When alpha-quartz-type gallium orthoarsenate is calculated with r2SCAN, the average Bader volume per Ga atom is 8.7 Å³, the average Bader volume per As atom is 7.5 Å³ and the average Bader volume per O atom is 16.6 Å³.
When YAu3Ga2 [#12] is calculated with r2SCAN, the average Bader volume per Y atom is 15.2 Å³, the average Bader volume per Au atom is 22.5 Å³ and the average Bader volume per Ga atom is 15.4 Å³.
When Na2NiH5 [#123] is calculated with r2SCAN, the average Bader volume per Na atom is 9.6 Å³, the average Bader volume per Ni atom is 11.8 Å³ and the average Bader volume per H atom is 10.1 Å³.
We ran r2SCAN on Ni4Si [#87] and found that its average Bader volume per Ni atom is 10.3 Å³ and its average Bader volume per Si atom is 10.9 Å³.
When LaPt4In [#65] is calculated with r2SCAN, the average Bader volume per La atom is 20.9 Å³, the average Bader volume per Pt atom is 20.2 Å³ and the average Bader volume per In atom is 15.9 Å³.
We ran r2SCAN on Ca2Ga6Al [#164] and found that its average Bader volume per Ca atom is 14.2 Å³, its average Bader volume per Ga atom is 22.3 Å³ and its average Bader volume per Al atom is 13.3 Å³.
When TaPd6Cu [#123] is calculated with r2SCAN, the average Bader volume per Ta atom is 12.6 Å³, the average Bader volume per Pd atom is 15.6 Å³ and the average Bader volume per Cu atom is 11.8 Å³.
We ran r2SCAN+rVV10 on Ba2CeAcSe4 [#10] and found that its average Bader volume per Ba atom is 28.4 Å³, its average Bader volume per Ce atom is 23.5 Å³, its average Bader volume per Ac atom is 27.0 Å³ and its average Bader volume per Se atom is 37.5 Å³.
We ran r2SCAN on LaAsO3 [#14] and found that its average Bader volume per La atom is 18.2 Å³, its average Bader volume per As atom is 15.0 Å³ and its average Bader volume per O atom is 14.2 Å³.
We ran r2SCAN on RhIrPd2 [#160] and found that its average Bader volume per Rh atom is 13.8 Å³, its average Bader volume per Ir atom is 15.0 Å³ and its average Bader volume per Pd atom is 14.4 Å³.
We ran r2SCAN on Pd2SnSb [Pbcm] and found that its average Bader volume per Pd atom is 19.1 Å³, its average Bader volume per Sn atom is 20.6 Å³ and its average Bader volume per Sb atom is 22.5 Å³.
We ran r2SCAN+U on CaLa3Co2O8 [#8] and found that its average Bader volume per Ca atom is 12.2 Å³, its average Bader volume per La atom is 17.9 Å³, its average Bader volume per Co atom is 7.8 Å³ and its average Bader volume per O atom is 12.9 Å³.
We ran r2SCAN on MgRh2Bi [#139] and found that its average Bader volume per Mg atom is 5.5 Å³, its average Bader volume per Rh atom is 20.6 Å³ and its average Bader volume per Bi atom is 20.5 Å³.
We ran r2SCAN on Y3RhGa3Sn2 [#189] and found that its average Bader volume per Y atom is 16.6 Å³, its average Bader volume per Rh atom is 22.8 Å³, its average Bader volume per Ga atom is 19.5 Å³ and its average Bader volume per Sn atom is 32.5 Å³.
We ran r2SCAN on Rb(O2)3 [#15] and found that its average Bader volume per Rb atom is 25.4 Å³ and its average Bader volume per O atom is 13.6 Å³.
We ran r2SCAN on ErNi4P2 [P42/mnm] and found that its average Bader volume per Er atom is 13.5 Å³, its average Bader volume per Ni atom is 11.1 Å³ and its average Bader volume per P atom is 15.0 Å³.
We ran r2SCAN+rVV10 on AuBr3 (gold tribromide) [#14] and found that its average Bader volume per Au atom is 21.1 Å³ and its average Bader volume per Br atom is 32.6 Å³.
When Ti2FeNiIr2Al2 [#115] is calculated with r2SCAN, the average Bader volume per Ti atom is 8.8 Å³, the average Bader volume per Fe atom is 14.1 Å³, the average Bader volume per Ni atom is 14.2 Å³, the average Bader volume per Ir atom is 25.2 Å³ and the average Bader volume per Al atom is 5.5 Å³.
When MgMn3Pd12 [#123] is calculated with r2SCAN, the average Bader volume per Mg atom is 5.4 Å³, the average Bader volume per Mn atom is 10.8 Å³ and the average Bader volume per Pd atom is 16.8 Å³.
We ran r2SCAN+rVV10 on KAg3VSe4 [#215] and found that its average Bader volume per K atom is 23.8 Å³, its average Bader volume per Ag atom is 25.2 Å³, its average Bader volume per V atom is 11.1 Å³ and its average Bader volume per Se atom is 35.5 Å³.
We ran r2SCAN on LaAg5 [#191] and found that its average Bader volume per La atom is 24.4 Å³ and its average Bader volume per Ag atom is 20.6 Å³.
When CdTe [Pbca] is calculated with r2SCAN+rVV10, the average Bader volume per Cd atom is 24.6 Å³ and the average Bader volume per Te atom is 45.2 Å³.
We ran r2SCAN on Y2MgAg4Al3 [#115] and found that its average Bader volume per Y atom is 17.6 Å³, its average Bader volume per Mg atom is 6.7 Å³, its average Bader volume per Ag atom is 29.8 Å³ and its average Bader volume per Al atom is 14.3 Å³.
We ran r2SCAN on Cu5Sc5O13 [P1] and found that its average Bader volume per Cu atom is 11.9 Å³, its average Bader volume per Sc atom is 8.5 Å³ and its average Bader volume per O atom is 12.6 Å³.
When WMo8 [#139] is calculated with r2SCAN, the average Bader volume per W atom is 16.8 Å³ and the average Bader volume per Mo atom is 15.5 Å³.
We ran r2SCAN on Sr2GaAl3 [Pmm2] and found that its average Bader volume per Sr atom is 21.5 Å³, its average Bader volume per Ga atom is 38.4 Å³ and its average Bader volume per Al atom is 27.9 Å³.
We ran r2SCAN+rVV10 on C10H18Cl2N2O4Zn [C2/c] and found that its average Bader volume per N atom is 10.1 Å³, its average Bader volume per H atom is 5.6 Å³, its average Bader volume per Zn atom is 11.5 Å³, its average Bader volume per C atom is 7.6 Å³, its average Bader volume per O atom is 17.1 Å³ and its average Bader volume per Cl atom is 32.6 Å³.
When Ca2CuUS5 [#36] is calculated with r2SCAN, the average Bader volume per Ca atom is 14.3 Å³, the average Bader volume per Cu atom is 13.6 Å³, the average Bader volume per U atom is 18.4 Å³ and the average Bader volume per S atom is 29.8 Å³.
When C14H16N2S4 [C2/c] is calculated with r2SCAN+rVV10, the average Bader volume per C atom is 9.2 Å³, the average Bader volume per H atom is 6.1 Å³, the average Bader volume per N atom is 15.6 Å³ and the average Bader volume per S atom is 26.3 Å³.
When La2NbPt3Si4 [#115] is calculated with r2SCAN, the average Bader volume per La atom is 20.4 Å³, the average Bader volume per Nb atom is 16.2 Å³, the average Bader volume per Pt atom is 24.3 Å³ and the average Bader volume per Si atom is 14.5 Å³.
When C16H11OCl [#1] is calculated with r2SCAN+rVV10, the average Bader volume per C atom is 10.2 Å³, the average Bader volume per H atom is 6.4 Å³, the average Bader volume per O atom is 18.6 Å³ and the average Bader volume per Cl atom is 30.3 Å³.
We ran r2SCAN on La3Pt2Zn2Si4 [#71] and found that its average Bader volume per La atom is 21.2 Å³, its average Bader volume per Pt atom is 26.8 Å³, its average Bader volume per Zn atom is 15.8 Å³ and its average Bader volume per Si atom is 19.4 Å³.